* In<sub>4</sub>GeS<sub>4</sub> (Pa-3): r2SCAN bulk modulus B 33 GPa
* Co<sub>2</sub>P (P-6): r2SCAN bulk modulus B 223 GPa
* Ga<sub>2</sub>Cd<sub>3</sub>S<sub>6</sub> (R3): r2SCAN+rVV10 bulk modulus B 43 GPa
* InAsTe<sub>3</sub> (P2<sub>1</sub>/m): r2SCAN+rVV10 bulk modulus B 32 GPa